First-principles data

hexagonal GaN, As_{N}–P_{N} center, charge-state-specific ground-state geometry by DD-r2SCAN (remark: not checked against measurements) -> trap level Et − Ev (2+/+) 1.12 eV, pressure dependence of the (+2/+1) level above EV, d(ET − EV)/dP 6 meV/GPa, d[EC − ε(+2/+1)]/dP 31 meV/GPa
monoclinic Ga2O3, Na_{Ga} defect, Wyckoff position 4i, 6-fold coordinated by O, average bond length 1.99 Å by DD-RSH-CAM (remark: the host's gap may be too wide) -> trap level Et − Ev (4+/+) 1.17 eV, trap depth Ec − Et (4+/+) 4.55 eV, trap level Et − Ev (+/0) 1.91 eV, trap depth Ec − Et (+/0) 3.82 eV, trap level Et − Ev (0/-) 2.52 eV, trap depth Ec − Et (0/-) 3.21 eV
magnesium zinc oxide (MgZnO2) (space group Pmc2_1, orthorhombic), Ag_{Zn} defect, chemically ordered alloy by DD-RSH-CAM (remark: less sure for a partly filled d or f shell; the host's gap may be too wide; this method missed its lab check) -> trap level Et − Ev (+/0) 1.79 eV, trap depth Ec − Et (+/0) 3.94 eV, trap level Et − Ev (0/-) 2.88 eV, trap depth Ec − Et (0/-) 2.85 eV
orthorhombic MoO3, Au_{Mo} defect by G0W0 from r2SCAN + r2SCAN+rVV10 relaxation energies (remark: spin-orbit coupling matters here, and is left out; less sure for a partly filled d or f shell; a charge may not be stable; the carriers may be the host's own; the host's gap is unsure; not converged with the cell's size; not checked against measurements) -> trap level Et − Ev (3-/4-) 3.11 eV
zinc-blende CdS (space group F-43m, cubic), Te_{S} defect by r2SCAN with HSE06 band edges + a polaron self-interaction correction (remark: may be too deep) -> trap level Et − Ev (+/0) 0.19 eV, trap depth Ec − Et (+/0) 1.92 eV
monoclinic ZrO2 (space group P2_1/c, monoclinic), Y_{Zr}–v_{O} center, charge-state-specific ground-state geometry by DFT-r2SCAN (remark: its two charges lie on unlike sites or axes; not checked against measurements) -> trap level Et − Ev (+/0) 3.07 eV, pressure dependence of the (+1/0) level above EV, d(ET − EV)/dP -1 meV/GPa, d[EC − ε(+1/0)]/dP 2 meV/GPa
B1 PbS, Rh_{Pb} defect by DFT-HSE06 (remark: spin-orbit coupling matters here, and is left out; less sure for a partly filled d or f shell; this method missed its lab check) -> trap level Et − Ev (+/0) 0.48 eV, trap depth Ec − Et (+/0) 0.32 eV
magnesium cadmium telluride (Mg3CdTe4) (space group P-43m, cubic), Ag_{i} defect, chemically ordered alloy by r2SCAN+rVV10 with HSE06 band edges (remark: a lower state may be missing; the guest may have taken a host atom's site; spin-orbit coupling matters here, and is left out; less sure for a partly filled d or f shell; the host's gap may be too narrow) -> trap level Et − Ev (+/-) 2.45 eV, trap depth Ec − Et (+/-) 0.30 eV
hafnium zirconium oxide (HfZrO4) (space group Pc, monoclinic), C_{O}–La_{Zr} center, ordered alloy, ground-state structure in each charge state by DFT-r2SCAN (remark: its two charges lie on unlike sites or axes; not checked against measurements) -> trap level Et − Ev (0/-) 2.55 eV, pressure dependence of the (0/-1) level above EV, d(ET − EV)/dP 5 meV/GPa, d[EC − ε(0/-1)]/dP 8 meV/GPa
magnesium zinc selenide (MgZn7Se8) (space group F-43m, cubic), Fe_{i} defect, chemically ordered alloy by DD-RSH-CAM (remark: a lower state may be missing; less sure for a partly filled d or f shell; this method missed its lab check) -> trap level Et − Ev (2+/+) 2.41 eV, trap depth Ec − Et (2+/+) 0.79 eV
Si2N2O (space group Cmc2_1, orthorhombic), C_{N} defect, net magnetization 0 μB (q = +1), 1 μB (q = 0) by HISS (remark: this method missed its lab check) -> trap level Et − Ev (+/0) 0.41 eV, trap depth Ec − Et (+/0) 7.02 eV
monoclinic HfO2 (space group P21/c), C on O's site next to Y on Hf's site, in its lowest form at each charge by DFT-r2SCAN (remark: not checked against measurements) -> trap level Et − Ev (2+/0) 2.29 eV, pressure dependence of the (+2/0) level above EV, d(ET − EV)/dP 20 meV/GPa, d[EC − ε(+2/0)]/dP -15 meV/GPa
ZnTe (space group F-43m), Sb on Zn's site, net spin 0 μB at charge +1 and 1 μB at charge 0 by DFT-HSE06 -> trap level Et − Ev (+/0) 1.36 eV, trap depth Ec − Et (+/0) 0.89 eV
antiferrodistortive SrTiO3, Mn_{Ti} defect, net magnetization 3 μB (q = 0), 4 μB (q = -1) by DFT-r2SCAN (remark: depends on the cell's size; may include a distortion of the host itself; this method missed its lab check) -> trap level Et − Ev (0/-) 2.07 eV, trap depth Ec − Et (0/-) 0.23 eV
sphalerite ZnSe, Sc_{Zn} defect by r2SCAN with HSE06 band edges + a polaron self-interaction correction (remark: less sure for a partly filled d or f shell; the host's gap may be too narrow; this method missed its lab check) -> trap level Et − Ev (+/0) 2.28 eV, trap depth Ec − Et (+/0) 0.14 eV
zinc-blende GaSb, Ir_{Ga} defect by DFT-HSE06 (remark: an unsure finite-size correction; spin-orbit coupling matters here, and is left out; less sure for a partly filled d or f shell; a charge may not be stable) -> trap level Et − Ev (+/0) 0.08 eV, trap depth Ec − Et (+/0) 0.80 eV
c-Si, Bi_{Si}–F_{i} center, net magnetization 0 μB (q = +2), 1 μB (q = +1) by DFT-HSE06 (remark: one charge is never the lowest (negative U); the pair isn't bound at some charges) -> trap level Et − Ev (2+/+) 0.78 eV, trap depth Ec − Et (2+/+) 0.36 eV
rutile GeO2 (space group P4_2/mnm, tetragonal), N_{O} defect, net magnetization 0 μB (q = +5), 1 μB (q = +4), metastable geometry for q = +5 by DD-r2SCAN (remark: it has rearranged away from the named sites; the same atoms are lower as another defect; an unsure charge correction) -> trap level Et − Ev (5+/4+) 0.46 eV, trap depth Ec − Et (5+/4+) 4.54 eV
lead zirconium oxide (PbZrO3) (space group Pbam, orthorhombic), Au_{i} defect by r2SCAN with HSE06 band edges (remark: a lower state may be missing; spin-orbit coupling matters here, and is left out; less sure for a partly filled d or f shell; the carriers may be the host's own; the host's gap is unsure) -> trap level Et − Ev (3+/+) 1.12 eV, trap depth Ec − Et (3+/+) 2.73 eV, trap level Et − Ev (+/-) 2.69 eV, trap depth Ec − Et (+/-) 1.16 eV
ZrSiO4 (space group I4_1/amd, tetragonal), N_{O} defect by DFT-HSE06 (remark: the host's gap may be too narrow; not checked against measurements) -> trap level Et − Ev (4+/0) 1.61 eV, trap depth Ec − Et (4+/0) 4.85 eV, trap level Et − Ev (0/-) 2.48 eV, trap depth Ec − Et (0/-) 3.98 eV
alpha-quartz SiO2 (space group P3_221, trigonal), Mg_{Si}–v_{O} center, net magnetization 0 μB (q = 0), 1 μB (q = -1), metastable geometry for q = 0 by DFT-r2SCAN (remark: it has rearranged away from the named sites; this method missed its lab check) -> trap level Et − Ev (0/-) 3.27 eV, trap depth Ec − Et (0/-) 3.33 eV
rhombohedral BaTiO3 (space group R3m, rhombohedral), Pt_{i} defect by DFT-HSE06 (remark: a lower state may be missing; spin-orbit coupling matters here, and is left out; less sure for a partly filled d or f shell; the host's gap is unsure; this method missed its lab check) -> trap level Et − Ev (4+/3+) 0.55 eV, trap depth Ec − Et (4+/3+) 3.61 eV, trap level Et − Ev (3+/2+) 0.97 eV, trap depth Ec − Et (3+/2+) 3.19 eV, trap level Et − Ev (2+/+) 3.59 eV, trap depth Ec − Et (2+/+) 0.57 eV
MgZn3Se4 (space group P-43m), interstitial Si, an ordered alloy by DFT-HSE06 (remark: a lower state may be missing; the guest may have taken a host atom's site; the host's gap may be too narrow; this method missed its lab check) -> trap level Et − Ev (4+/2+) 0.75 eV, trap depth Ec − Et (4+/2+) 1.89 eV
diamond (C), Al_{C}–Be_{C} center, charge-state-specific ground-state geometry by DFT-r2SCAN -> trap level Et − Ev (0/-) 0.91 eV, pressure dependence of the (0/-1) level above EV, d(ET − EV)/dP 3 meV/GPa, d[EC − ε(0/-1)]/dP 2 meV/GPa
4H-SiC (space group P6_3mc, hexagonal), v_{Si}–H_{i} center, charge-state-specific ground-state geometry by DFT-HSE06 (remark: the spin is unsure; its two charges lie on unlike sites or axes; not checked against measurements) -> trap level Et − Ev (-/2-) 2.30 eV, pressure dependence of the (-1/-2) level above EV, d(ET − EV)/dP 6 meV/GPa, d[EC − ε(-1/-2)]/dP -4 meV/GPa
Ni_ad on free-standing puckered single-layer GeS by DFT-HSE06 (remark: the defect holds the carrier little better than the perfect sheet does; an unsure charge correction; such values missed their lab check) -> trap level Et − Ev (-/2-) 2.57 eV, trap depth Ec − Et (-/2-) -0.11 eV, vacuum-referenced (-1/-2) charge transition level -3.02 eV
tungsten oxide (WO3) (space group P2_1/c, monoclinic), Pd_{i} defect by DFT-HSE06 (remark: a lower state may be missing; less sure for a partly filled d or f shell; the host's gap is unsure; this method missed its lab check) -> trap level Et − Ev (2+/+) 2.19 eV, trap depth Ec − Et (2+/+) 0.97 eV
hexagonal La2O3 (space group P-3m1), vanadium (V, which isn't a vacancy) on La's site, net spin 2 μB at charge 0 and 3 μB at charge -1 by DFT-HSE06 -> trap level Et − Ev (0/-) 4.27 eV, trap depth Ec − Et (0/-) 0.97 eV
bixbyite In2O3, Mg_{In}–v_{In} center, In sites: CN = 6 to O, d_avg = 2.18 Å, and CN = 6 to O, d_avg = 2.19 Å, M = 4 μB (q = +2), 3 μB (q = +1) by DFT-HSE06 (remark: the same atoms are lower as another defect; the host itself traps this carrier about as well) -> trap level Et − Ev (2+/+) 0.44 eV, trap depth Ec − Et (2+/+) 2.17 eV
rhombohedral LaAlO3 (space group R-3c, rhombohedral), Ru_{La} defect by DD-RSH-CAM (remark: less sure for a partly filled d or f shell; r2SCAN misplaces the host's 4f levels; the host's gap may be too wide) -> trap level Et − Ev (-/2-) 4.18 eV, trap depth Ec − Et (-/2-) 2.23 eV
ordered inverse spinel Zn2SnO4 (space group P4_122, tetragonal), B_{O} defect, Wyckoff site 8d, coordinated by 2 Zn and 2 Sn at an average distance of 2.11 Å by DFT-HSE06 (remark: a lower state may be missing; an unsure finite-size correction; the host's gap may be too narrow) -> trap level Et − Ev (5+/3+) 1.49 eV, trap depth Ec − Et (5+/3+) 1.82 eV
α-Al2O3, Mg_{Al}–Zn_{Al} center, charge-state-specific ground-state geometry by DD-r2SCAN (remark: its two charges lie on unlike sites or axes; not checked against measurements) -> trap level Et − Ev (+/0) 1.35 eV, pressure dependence of the (+1/0) level above EV, d(ET − EV)/dP -9 meV/GPa, d[EC − ε(+1/0)]/dP 60 meV/GPa